At the B2GP-PLYP-D3(BJ)//ωB97X-D3(BJ) level, gas-phase negative ion formation via e⁻ + SnCl3(NC4H8) → SnCl2(NC4H8)⁻ + Cl (ligand: pyrrolidino) (remark: not checked against measurements) shows a 0 K thermochemical threshold energy of 0.10 eV.

According to ωB97M-V//ωB97X-D3(BJ), the gas-phase ion-pair formation e⁻ + BMe2(NH3) → BMe2⁻ + NH3⁺ + e⁻ (remark: not checked against measurements) has a 0 K thermochemical threshold energy of 10.85 eV.

At the B2GP-PLYP-D3(BJ)//ωB97X-D3(BJ) level, the gas-phase dissociative electron attachment e⁻ + TiCp(OMe) → Ti(OMe) + Cp⁻ (remark: not checked against measurements; a ground state's spin is unsure) shows a 0 K thermochemical threshold energy of 2.90 eV.

At the CCSD(T)//ωB97X-D3(BJ) level, dissociative electron ionisation of an isolated WOF4 molecule giving neutral WOF3, F⁺ and 2 outgoing electrons (remark: not checked against measurements) shows a 0 K thermochemical threshold energy of 22.87 eV.

At the B2GP-PLYP-D3(BJ)//ωB97X-D3(BJ) level, the gas-phase dissociative electron attachment e⁻ + GeF2Br2 → GeF2Br + Br⁻ (remark: not checked against measurements) shows a 0 K thermochemical threshold energy of 0.04 eV.

At the B2GP-PLYP-D3(BJ)//ωB97X-D3(BJ) level, the gas-phase dissociative electron attachment e⁻ + AlH3(NCMe) → AlH2(NCMe) + H⁻ (NCMe: acetonitrile) (remark: not checked against measurements) shows a 0 K thermochemical threshold energy of 2.86 eV.

At the r²SCAN-D4//ωB97X-D3(BJ) level, the gas-phase dissociative electron attachment e⁻ + GeMe3(CH2Ph) → GeMe2(CH2Ph) + CH3⁻ (remark: not checked against measurements) shows a 0 K thermochemical threshold energy of 3.26 eV.

According to PBE0-D3(BJ)//ωB97X-D3(BJ), dissociative electron ionisation of an isolated ZrCl3(OAc) molecule giving neutral ZrCl2(OAc), Cl⁺ and 2 outgoing electrons (remark: not checked against measurements) has a 0 K thermochemical threshold energy of 17.65 eV.